formula; system; theory; remark; activation barrier from the separately adsorbed reactants [eV]
the reaction HCl* + O* → OH* + Cl* on Si-terminated tetragonal MoSi2(112); -; optB88-vdW//rev-vdW-DF2; "the same calculation in rev-vdW-DF2 missed its lab check; the surface itself rearranges; the top lies below the separated reactants or products"; -0.01
reaction Ru(acac)2(CO)2* + H* → Ru(acac)(CO)2* + Hacac* on Ru(0001); Hacac: acetylacetone (enol), acac: acetylacetonate; RPBE//rev-vdW-DF2; "a lower path, on which other bonds change too, may exist; only an estimate, as no saddle converged"; 0.88